Simulation summary

- monoclinic HfO2, Ti(Hf)–V(O) complex, charge -1, spin 1/2, on the O site with 3 Hf at a mean 2.08 Å, about C1 symmetry, nucleus: Ti with 6 O at 2.04 to 2.41 Å, part of the defect and with the most spin: PBEsol on HSE06 geometries (remark: transition-metal guests' couplings missed their lab check; the orbital term is left out, and may be large) axial component of the ⁴⁷Ti hyperfine tensor, (A∥ − a_iso)/2 12.6 MHz
- rutile (TiO2), Al(Ti)–V(O) complex, charge 0, spin 1/2, about C1 symmetry, nucleus: Ti with 6 O at 1.91 to 2.01 Å, 3.54 Å from the atom with the most spin: DD-PBE0 on HSE06 geometries (remark: hardly checked against measurements for such a metal; the orbital term is left out, and may be large) axial component of the ⁴⁷Ti hyperfine tensor, (A∥ − a_iso)/2 -0.63 MHz
- beta-Si3N4 in P63/m, Ti(i) defect, charge 0, spin 1, about Ci symmetry, nucleus: Ti with 6 N at 2.44 to 2.46 Å and 6 Si at 2.71 to 2.81 Å, part of the defect and with the most spin: DFT-HSE06 (remark: transition-metal guests' couplings missed their lab check; this charge is never the stable one; the orbital term is left out, and may be large) axial component of the ⁴⁷Ti hyperfine tensor, (A∥ − a_iso)/2 3.72 MHz